## Ti5TaIr2 [P-4m2]
r2SCAN results
cell volume per atom: 15.8 Å^3/atom

## Ti2MoAlN2 [Imm2], at 8 GPa
PBEsol results
cell volume per atom: 11.4 Å^3/atom

## Ti3Mo [Imma]
HSE06 results
cell volume per atom: 16.5 Å^3/atom

## Cs2ScO6Cl [Fm-3m]
PBEsol results
cell volume per atom: 13.7 Å^3/atom